First-principles data

intermediate in the aqueous cleavage of the Si-O bond of SiH3-OH by acid hydrolysis with H3O⁺, 3 further explicit waters, etchant at 1 mol/L, associative path; at this point: adduct
functional: ωB97M-V/SMD//B3LYP-D4
Si-O Wiberg bond order (bond to the leaving group): 0.24
intrinsic atomic orbital charge on the central Si: 1.00 e
intrinsic atomic orbital charge on the leaving O: -0.71 e

first transition state in the aqueous cleavage of the Si-O bond of Si(OH)3-OGa(OH)2(H2O) (a cluster model of a silicate of Ga) by water (helped by H3PO4), 3 further explicit waters, etchant at 1 mol/L, associative path; at this point: Si-O forms and 2 H transfers
functional: ωB97M-V/SMD//B3LYP-D4
Si-O Wiberg bond order (bond to the leaving group): 0.59
intrinsic atomic orbital charge on the central Si: 1.89 e
intrinsic atomic orbital charge on the leaving O: -0.84 e
Si-O Wiberg bond order (forming bond): 0.45

first transition state in the aqueous cleavage of the Si-O bond of Si(CF3)(OH)2-OSiH3 (a cluster model of a low-k film or a silane's monolayer) by water, 3 further explicit waters, in pure water, associative path; at this point: Si-O forms
functional: ωB97M-V/SMD//B3LYP-D4
Si-O Wiberg bond order (bond to the leaving group): 0.70
intrinsic atomic orbital charge on the central Si: 1.76 e
intrinsic atomic orbital charge on the leaving O: -1.02 e
Si-O Wiberg bond order (forming bond): 0.19

fifth intermediate in the aqueous cleavage of the Si-O bond of Si(OSiH3)F2-OSiH3 (a cluster model of SiO2) by acid hydrolysis with H3O⁺, 1 further explicit water, etchant at 1 mol/L, associative path; at this point: adduct
functional: ωB97M-V/SMD//B3LYP-D4
Si-O Wiberg bond order (bond to the leaving group): 0.35
intrinsic atomic orbital charge on the central Si: 2.01 e
intrinsic atomic orbital charge on the leaving O: -0.81 e